Task: estimate the GGA-PBEsol result for monoclinic Ti-Rh-Ni compound Ti₂RhNi₈ (C2/m).
Answer: density of states within about 0.4 eV of the Fermi level 1.172 states/eV per atom

Task: estimate the GGA-PBEsol result for tetragonal Cr-Fe-Ni compound CrFe₆Ni₇ (P4/mmm) (under 1.5 GPa pressure).
Answer: density of states within about 0.4 eV of the Fermi level 0.894 states/eV per atom, spin polarisation near the Fermi level -14.90 % and largest spin moment on one atom 2.457 μB

Q: What does HSE03 give for monoclinic Nb-W-Mo compound NbW₂Mo₈ (C2/m) ((010)-plane biaxial strain: -1.6%)?
A: The density of states within about 0.4 eV of the Fermi level is 0.430 states/eV per atom, the energy relative to the unstrained cell is 15.18 meV/atom and the mean in-plane stress, positive in tension is -9.900 GPa.

Q: What does vdW-DF-cx give for trigonal WNbSe₂Te₂ (P3m1) ((0001)-plane biaxial strain: -0.5%) (remark: doubtful: the average over energy may be far from the value at the Fermi level itself, and can even change the other way)?
A: The density of states within about 0.4 eV of the Fermi level is 0.478 states/eV per atom.

Q: What does rev-vdW-DF2 give for monoclinic palladium tin selenide PdSnSe₄ (P2₁/c) (remark: doubtful: it relaxed to a cell whose proportions differ from the given one's by over 8%)?
A: The density of states within about 0.4 eV of the Fermi level is 0.495 states/eV per atom, the shear modulus (Hill average) is 10.44 GPa, the Young's modulus (Hill average) is 29.53 GPa, the energy relative to the C2/m structure is 88.11 meV/atom, the Poisson's ratio (Hill average) is 0.415 and the longitudinal speed of sound in a polycrystal is 3.441 km/s.

Task: estimate the GGA-PBEsol result for AlNb₄C₃ MAX phase.
Answer: density of states within about 0.4 eV of the Fermi level 0.306 states/eV per atom

Task: estimate the rev-vdW-DF2 result for trigonal V₂NbS₂Se₄ (P3m1) (ferromagnetic configuration).
Answer: density of states within about 0.4 eV of the Fermi level 0.547 states/eV per atom, spin polarisation near the Fermi level -5.18 % and largest spin moment on one atom 0.882 μB

Task: estimate the TASK result for tetragonal Mg-Gd-Li compound Mg₂GdLi (I4/mmm) (in the unit cell of Mg₂GdAg).
Answer: density of states within about 0.4 eV of the Fermi level 0.403 states/eV per atom and largest spin moment on one atom 7.276 μB

Task: estimate the TM result for monoclinic chromium tungsten nitride CrWN₂ (Cm).
Answer: density of states within about 0.4 eV of the Fermi level 0.427 states/eV per atom and largest spin moment on one atom 2.358 μB

Q: What does LAK give for monoclinic vanadium iron sulfide VFe₅S₈ (Pm) (under 10 GPa pressure)?
A: The density of states within about 0.4 eV of the Fermi level is 0.505 states/eV per atom.

Task: estimate the AM05 result for Sc3GeN2 (P63/mmc) (at 1.5 GPa).
Answer: density of states within about 0.4 eV of the Fermi level 0.204 states/eV per atom

Q: What does rev-vdW-DF2 give for monoclinic Pt₄S₃Se₃Te₂ (Cm) ([100]–[010] shear strain: +1.8%)?
A: The density of states within about 0.4 eV of the Fermi level is 0.358 states/eV per atom, the energy relative to the unstrained cell is 1.036 meV/atom and the shear stress is 0.893 GPa.

Q: What does r²SCAN give for MgCu5S5Se (P3m1) (+0.75% biaxial strain in the (0001) plane)?
A: The density of states within about 0.4 eV of the Fermi level is 0.675 states/eV per atom, the energy relative to the unstrained cell is 0.747 meV/atom and the mean in-plane stress, positive in tension is 0.930 GPa.

Q: What does r²SCAN give for Ag8SbP2 (C2/m)?
A: The density of states within about 0.4 eV of the Fermi level is 0.213 states/eV per atom.

Task: estimate the GGA-PBEsol result for tetragonal Ru-Co-Ni-Al compound Ru₂CoNiAl₄ (P4/mmm) (P4/mmm ordered phase, 100% dissimilar pairs).
Answer: density of states within about 0.4 eV of the Fermi level 0.338 states/eV per atom

Task: estimate the r²SCAN result for tetragonal cesium thallium ruthenium bromide CsTlRuBr₆ (I-4m2).
Answer: density of states within about 0.4 eV of the Fermi level 0.430 states/eV per atom, spin polarisation near the Fermi level -99.74 % and largest spin moment on one atom 1.469 μB

Q: What does r²SCAN give for orthorhombic B₅Al₃PSb₇ (Pmm2) (under uniaxial strain of -2.4% in the [100] direction)?
A: The density of states within about 0.4 eV of the Fermi level is 0.083 states/eV per atom, the energy relative to the unstrained cell is 5.273 meV/atom and the uniaxial stress, positive in tension is -3.083 GPa.

Task: estimate the rVV10 result for monoclinic C₂H₄Sb₄ (P2₁/c) ((010)-plane biaxial strain: +1%).
Answer: density of states within about 0.4 eV of the Fermi level 0.178 states/eV per atom, energy relative to the unstrained cell 0.608 meV/atom and mean in-plane stress, positive in tension 0.499 GPa

Task: estimate the HSE result for orthorhombic V-Pd-Pt compound VPdPt (Fmm2).
Answer: density of states within about 0.4 eV of the Fermi level 0.549 states/eV per atom

Task: estimate the BLYP result for orthorhombic Hf-Cu-Pb compound HfCuPb (Pnma).
Answer: density of states within about 0.4 eV of the Fermi level 0.551 states/eV per atom

Task: estimate the GGA-PBEsol result for rhombohedral strontium palladium oxide SrPd₄O₈ (R-3m) (in the unit cell of SrNi₄O₈) (remark: doubtful: the cells may be in different spin or electronic states, so their differences needn't come from the stated change).
Answer: density of states within about 0.4 eV of the Fermi level 0.710 states/eV per atom

Task: estimate the rev-vdW-DF2 result for triclinic aluminum bismuth arsenide Al₄BiAs₂ (P1).
Answer: density of states within about 0.4 eV of the Fermi level 0.237 states/eV per atom

Task: estimate the vdW-DF3-opt2 result for monoclinic titanium tungsten nickel silicide TiWNi₂Si₂ (P2₁/m).
Answer: density of states within about 0.4 eV of the Fermi level 0.625 states/eV per atom

Q: What does HSE give for orthorhombic zirconium cobalt germanide ZrCoGe (Pnma) (under uniaxial strain of -2% in the [010] direction)?
A: The density of states within about 0.4 eV of the Fermi level is 0.453 states/eV per atom, the energy relative to the unstrained cell is 4.264 meV/atom and the uniaxial stress, positive in tension is -4.369 GPa.